Simulation summary

a Tm$_{2}$PbTe(100) slab (I4$_{1}$/amd, #141) was studied in r2SCAN+rVV10, where its WF equals 3.9 eV.

Within HSEsol, LiCuIn$_{2}$Te$_{4}$ (I$\bar{4}$, #82) is found to have a mean atomic volume of 31 Å3/atom.

PbSn (F$\bar{4}$3m, #216) was studied in r2SCAN+rVV10, where its modulus of rigidity (G) equals 16 GPa and its modulus of elasticity equals 41 GPa.

Within r2SCAN+rVV10, BaP3 (P21/c) is found to have a magnetic moment per atom of 0.0 μ_B/atom.

Within RPBE, a HfTa$_{2}$N$_{4}$(201) slab (C2/m, #12) is found to have a RPBE molecular adsorption energy of H$_{2}$O of -0.49 eV.

Ga$_{4}$SnS$_{4}$ (Pa$\bar{3}$, #205) was studied in r2SCAN (remark: no self-trapped carrier was found), where its stabilisation energy of the self-trapped hole relative to the delocalised hole equals 0.00 eV.

Within r2SCAN, RbTiWO$_{5}$F (Ima2, #46) is found to have a magnetic moment per atom of 0.0 μ_B/atom.

Within r2SCAN, AgPSe (Pnma, #62) is found to have a mean atomic volume of 23 Å3/atom.